Calculated properties

According to DFT-HSE06, a Hf atom (bonded to 6 O at 2.02 to 2.16 Å; 2.3 Å from the defect's centre; 6.5 Å into the orthorhombic Hf0.5Zr0.5O2 from the interface) at an O vacancy (charge +2; 5.9 Å into the orthorhombic Hf0.5Zr0.5O2 from the interface) in a stack of orthorhombic Hf0.5Zr0.5O2(100) slab supported on non-crystalline SiO2 (remark: one small model of the interface; the alloy is an ordered stand-in) has an intrinsic-atomic-orbital (IAO) charge of Hf (ground state) of 1.53 e. At the DFT-HSE06 level, a Hf atom (bonded to 6 O at 2.02 to 2.23 Å; 3.3 Å from the defect's centre; 0.6 Å into the amorphous HfO2 from the interface) at an O vacancy with added N (charge +5; 1.6 Å into the amorphous In2O3 from the interface) in a stack of all-amorphous HfO2-on-In2O3 stack (remark: one small model of the interface; includes a wider rearrangement of the stack; atoms move off their sites) shows an intrinsic-atomic-orbital (IAO) charge of Hf (ground state) of 1.61 e. At the DFT-HSE06 level, a Hf atom (bonded to 6 O at 2.04 to 2.37 Å; 2.1 Å from the defect's centre; 1.5 Å into the monoclinic HfO2 from the interface) at an O vacancy (charge -2; 3.4 Å into the monoclinic HfO2 from the interface) in a stack of monoclinic HfO2(001) on amorphous SiO2 (remark: one small model of the interface) shows an intrinsic-atomic-orbital (IAO) charge of Hf (ground state) of 1.04 e.